First-principles data

Calculations on an ultrathin sheet of CrI3 with DFT (PBEsol) yield a largest atomic spin magnetic moment of 3.004 Bohr magnetons.